Computed values

Crystal  Space group  Case  Method  N(E) within ~0.2 eV of EF [states/eV per atom]
MgGa₂Al₂  I4/mmm  (100) slab, film 6.2 angstroms in thickness  PBEsol+D3  0.387